Calculations on Nb3VS12 [P1, no. 1] with rev-vdW-DF2 yield a formation energy from the elements of -0.93 eV per atom.
With PBEsol, we obtain for Ca3MgS3O [Amm2, no. 38] a formation energy from the elements of -2.16 eV per atom.
With PBEsol, we obtain for orthorhombic RuB2 a formation energy from the elements of -0.32 eV per atom.
With HSE06, we obtain for CrNiP [Pnma, no. 62] (remark: not the ground state; doubtful: it includes the strain energy of another functional's geometry) a formation energy from the elements of -0.57 eV per atom.
With PBEsol, we obtain for ordered CdSnSe0.25S1.25Te0.5 [I4mm, no. 107] a formation energy from the elements of -0.39 eV per atom.
With PBEsol, we obtain for TaV3Cr2Co2 [I4mm] a formation energy from the elements of -0.10 eV per atom.
With optB88-vdW, we obtain for Ir2Co5 [R-3m, no. 166] (remark: doubtful: it includes the strain energy of another functional's geometry) a formation energy from the elements of 0.09 eV per atom.
Calculations on Cu3Nb2O8 [P-1, no. 2] with r²SCAN (remark: not the ground state) yield a formation energy from the elements of -1.88 eV per atom.
With PBEsol, we obtain for CsMoO3 [P21/m] a formation energy from the elements of -2.06 eV per atom.
With OFR2, we obtain for ordered Rb0.5K0.5Cl [Fm-3m, no. 225] (remark: doubtful: it includes the strain energy of another functional's geometry) a formation energy from the elements of -2.02 eV per atom.
Calculations on ordered La2Ru2Al0.5Ga0.5 [C2, no. 5] with r²SCAN+SOC yield a formation energy from the elements of -0.44 eV per atom.
With PBEsol, we obtain for Ta3Mo2Fe [P4/mmm, no. 123] a formation energy from the elements of -0.17 eV per atom.
With SevenNet-0 (machine-learned potential), we obtain for ordered Ga0.6Al0.4P0.6Sb0.4 [Imm2, no. 44] a formation energy from the elements of -0.34 eV per atom.
With revTPSS, we obtain for PtSbAs [P213, no. 198] (remark: doubtful: it includes the strain energy of another functional's geometry) a formation energy from the elements of -0.47 eV per atom.
With PET-OMat-S (machine-learned potential), we obtain for HfCuGa [P-62m, no. 189] a formation energy from the elements of -0.37 eV per atom.
Calculations on YAgSe2 [P-3m1, no. 164] with optB88-vdW (remark: doubtful: it includes the strain energy of another functional's geometry) yield a formation energy from the elements of -1.32 eV per atom.
With SevenNet-0+D3(BJ) (machine-learned potential), we obtain for TeSeF [P-1] (remark: doubtful: it relaxed to a cell whose proportions differ from the given one's by over 8%) a formation energy from the elements of -0.78 eV per atom.
With PBEsol, we obtain for KRhSeS [C2/m, no. 12] a formation energy from the elements of -0.77 eV per atom.
Calculations on NbSn2Te4Se2 [C2/m, no. 12] with rVV10 yield a formation energy from the elements of -0.25 eV per atom.
With HSE06, we obtain for Pd2NiAu [P4/mmm, no. 123] (remark: doubtful: it includes the strain energy of another functional's geometry) a formation energy from the elements of -0.20 eV per atom.
Calculations on β-LiAlH4 with HSE06 yield a formation energy from the elements of -0.17 eV per atom. Experiment gives LiAlH4 (P21/c) a formation enthalpy of -116.3 kJ/mol (298.15 K).
With vdW-DF2, we obtain for V7Ru [I4/mmm] (remark: doubtful: it includes the strain energy of another functional's geometry) a formation energy from the elements of -0.13 eV per atom.
With SevenNet-l3i5 (machine-learned potential), we obtain for TlHgInBr3Cl3 [P1, no. 1] a formation energy from the elements of -0.90 eV per atom.
With PET-OMat-S (machine-learned potential), we obtain for KGeVCl6 [P312, no. 149] a formation energy from the elements of -1.46 eV per atom.
Calculations on TiPtS3Te [P3m1, no. 156] with rev-vdW-DF2 yield a formation energy from the elements of -0.85 eV per atom.
Calculations on a sheet of TiS2 [P63mc] (1 layer) with r²SCAN+D3(BJ) yield a formation energy from the elements of -1.50 eV per atom.
With LDA, we obtain for Co2Pt [Pnma, no. 62] (remark: doubtful: it includes the strain energy of another functional's geometry) a formation energy from the elements of 0.01 eV per atom.
Calculations on SrScPt2Zn [I-4m2, no. 119] with HSE06 (remark: doubtful: it includes the strain energy of another functional's geometry) yield a formation energy from the elements of -0.97 eV per atom.
Calculations on Ba4Sn3Ge9 [Cm] with PET-MAD-S 1.6 (machine-learned potential) yield a formation energy from the elements of -0.37 eV per atom.
With PBEsol, we obtain for LiNbIrAl [F-43m, no. 216] a formation energy from the elements of -0.65 eV per atom.
Calculations on La6InPbGe [P-6, no. 174] with r²SCAN yield a formation energy from the elements of -0.61 eV per atom.
Calculations on Heusler TiPd2Al [Fm-3m] with r²SCAN yield a formation energy from the elements of -0.78 eV per atom.